When YPd2Al (P63/mmc) (ε_biax = -1% in the (0001) plane) is calculated with r²SCAN-L, the density of states within about 0.2 eV of the Fermi energy is 0.573 states/eV per atom, the elastic strain energy is 2.348 meV per atom and the average in-plane stress (tensile positive) is -1.849 GPa.
We ran LAK on CuPt2AgAl4 (Cmmm) (in the unit cell of CuPt2NiAl4) and found that its density of states within about 0.2 eV of the Fermi energy is 0.210 states/eV per atom.
When SnAl2C (R-3m) (in the unit cell of GaAl2C) is calculated with DFT (LDA), the density of states within about 0.2 eV of the Fermi energy is 0.209 states/eV per atom and the ⟨vF⟩ is 11.17 10⁵ m/s.
When Sc4SbS3 (I4/mmm) is calculated with SOGGA, the density of states within about 0.2 eV of the Fermi energy is 0.503 states/eV per atom.
When Hf2VIn (P4/mmm) (+1% biaxial strain in the (001) plane) is calculated with r²SCAN+rVV10, the density of states within about 0.2 eV of the Fermi energy is 1.006 states/eV per atom, the ⟨vF⟩ is 2.923 10⁵ m/s, the elastic strain energy is 1.684 meV per atom and the average in-plane stress (tensile positive) is 1.392 GPa.
When elemental antimony (Im-3m) (at 2 GPa) is calculated with vdW-DF, the density of states within about 0.2 eV of the Fermi energy is 0.678 states/eV per atom and the ⟨vF⟩ is 13.21 10⁵ m/s.
When Zr5Tl (Cmmm) is calculated with DFT-r2SCAN, the density of states within about 0.2 eV of the Fermi energy is 1.110 states/eV per atom.
We ran WC on Nb3Si2 (P4/mbm) and found that its density of states within about 0.2 eV of the Fermi energy is 0.698 states/eV per atom.
We ran DFT-PBEsol on Co5Ga4Al (P4/mmm) (+0.75% uniaxial deformation along [110]) (remark: doubtful: the average over energy may be far from the value at the Fermi level itself, and can even change the other way) and found that its density of states within about 0.2 eV of the Fermi energy is 0.620 states/eV per atom.
We ran PBEsol+SOC on CoCuAl (F-43m) and found that its density of states within about 0.2 eV of the Fermi energy is 0.868 states/eV per atom.
We ran WC on Fe6Co2MnNi (P4mm) and found that its density of states within about 0.2 eV of the Fermi energy is 1.033 states/eV per atom, its spin polarization around the Fermi energy is -19.67 % and its highest spin magnetic moment among all atomic sites is 2.714 μB.
When Ni3GeTe4 (I-42m) is calculated with DFT-HSE06, the density of states within about 0.2 eV of the Fermi energy is 0.506 states/eV per atom.